cubic Sc2O3(110) covered by cubic OsSi(110) was studied in r2SCAN+rVV10, where its work of separation equals 2.26 J/m², its shortest distance across equals 1.67 Å and its interface dipole equals 2.88 eV. cubic BaSnO3(100) covered by tetragonal Ba3TiS5(001) was studied in r2SCAN+rVV10, where its work of separation equals 1.15 J/m², its shortest distance across equals 2.35 Å and its interface dipole equals 0.808 eV. Within r2SCAN+rVV10, D03-ordered Fe3Al(111) covered by body-centered cubic Li(100), lattice match 3 is found to have a work of separation of 2.00 J/m², a shortest distance across of 2.47 Å and a contact potential of -0.729 eV. Within r2SCAN+rVV10, rhombohedral Ba2NF(0001) covered by rhombohedral Cs2O(0001) is found to have a work of separation of 0.288 J/m², a shortest distance across of 3.43 Å and an interface dipole of -0.361 eV. orthorhombic Ag3Sn(001) covered by tetragonal Sn(100) was studied in r2SCAN+rVV10, where its work of separation equals 1.14 J/m², its shortest distance across equals 2.86 Å and its contact potential equals -0.293 eV. face-centered cubic Pb(100) covered by cubic V3Ge(100), lattice match 3 was studied in r2SCAN+rVV10, where its work of separation equals 2.13 J/m², its shortest distance across equals 2.80 Å and its contact potential equals -0.127 eV. Within r2SCAN+rVV10, P4/nmm NdOBr(001) on F-43m InP(110) is found to have a work of separation of 0.297 J/m², a shortest distance across of 3.03 Å and an interface dipole of -0.282 eV. Within r2SCAN+rVV10, body-centered cubic W(111) covered by orthorhombic TiGe2(001), lattice match 4 is found to have a work of separation of 4.06 J/m², a shortest distance across of 2.46 Å and a contact potential of 0.0245 eV.